Computed values

The etch step (*O)3SiH + HCl(g) → (*O)3SiCl + H2(g) (HCl replacing H) on α-cristobalite SiO2(101) with 4.9 single silanols per nm² (1.63 nm² cell) was studied in r2SCAN+rVV10 (remark: this method missed its lab check on barriers), where its activation energy from the adsorbed state equals 1.71 eV, its ΔETS vs. isolated reactants equals 1.22 eV and its reverse barrier height measured from the adsorbed product state equals 2.24 eV.

Within r2SCAN+rVV10 on rescaled PBEsol geometries, the (7 -1 1) free surface of Rh in Fm-3m, No. 225 (unreconstructed (100) vicinal) (remark: not checked against measurements) is found to have a work function Φ of 5.0 eV.